Computed values

KLaSn₂O₆ (space group P4/mmm, #123)
functional: DFT (r2SCAN)
cell parameter a: 4.055 Å
c-axis length: 8.167 Å
theoretical density: 6.324 g/cc
average nearest-neighbor distance ⟨d_NN⟩: 2.186 Å
average bond length from K to its 12 closest atoms: 2.997 Å

Pb₈S₅Se₃ (space group Pmm2, #25)
functional: DFT (r2SCAN)
cell parameter a: 4.272 Å
length of lattice vector b: 6.071 Å
c-axis length: 17.10 Å

Tl₂SeCl₂Br₄ (space group I4/m, #87)
functional: DFT-PBEsol
cell parameter a: 7.215 Å
c-axis length: 9.824 Å

In₃Al₃PAs₅ (space group Pm, #6), zinc atom occupying an aluminum lattice site (next to 3 As and 1 P), substitution level 1/6
functional: DFT (r2SCAN)
cell parameter a: 7.174 Å
length of lattice vector b: 4.093 Å
c-axis length: 10.22 Å
doped-site bond distance d_avg, averaged over the 4 nearest neighbours: 2.474 Å
relative change in volume per atom: -0.359 %

Cd₃Zn₅Te₈ (space group P1, #1), arsenic atom occupying a tellurium lattice site (site 7 of 8), substitution level 1/16
functional: DFT (r2SCAN)
cell parameter a: 4.367 Å
length of lattice vector b: 9.958 Å
c-axis length: 11.71 Å
doped-site bond distance d_avg, averaged over the 4 nearest neighbours: 2.495 Å
relative change in volume per atom: -1.642 %

Sc7NiCl12 (space group R-3)
functional: DFT (r2SCAN)
cell parameter a: 13.26 Å
c-axis length: 9.091 Å

Mg2FeCo3 (space group R-3m), Ga substituting for Co, 1 in 12
functional: DFT-PBEsol
cell parameter a: 4.832 Å
c-axis length: 11.61 Å
doped-site bond distance d_avg, averaged over the 6 nearest neighbours: 2.435 Å
relative change in volume per atom: 1.590 %

S (space group P2₁2₁2₁, #19)
functional: r2SCAN+D3(BJ)
cell parameter a: 6.811 Å
length of lattice vector b: 7.034 Å
c-axis length: 8.206 Å